Calculated properties

diniobium nitride [P3̄1m], Zr impurity, chemical-potential range limited by precipitation of the pure elements or by vacancies forming spontaneously, without other compounds as competing phases | optB86b-vdW on r2SCAN geometries (remark: the same calculation in r2SCAN missed its lab check) | equilibrium activation energy of diffusion by Nb vacancies, from its most stable site (Nb-rich) 6.16 eV | equilibrium activation energy of diffusion by Nb vacancies, from its most stable site (N-rich) 4.58 eV
NbSi2 [P6222], dissolved Co, rich limits set by the pure elements or spontaneous vacancies, ignoring other compounds | DFT (r2SCAN) (remark: this method missed its lab check; this route is in doubt) | equilibrium activation energy of diffusion by Nb vacancies, from its most stable site (Nb-rich) 10.25 eV | equilibrium activation energy of diffusion by Nb vacancies, from its most stable site (Si-rich) 6.76 eV
niobium nitride [P6̄m2], Cd impurity, chemical-potential range limited by precipitation of the pure elements or by vacancies forming spontaneously, without other compounds as competing phases | DFT (r2SCAN) (remark: this method missed its lab check; a structure wasn't relaxed in its final electronic state) | equilibrium activation energy of diffusion by Nb vacancies, from its most stable site (Nb-rich) 6.18 eV | equilibrium activation energy of diffusion by Nb vacancies, from its most stable site (N-rich) 3.52 eV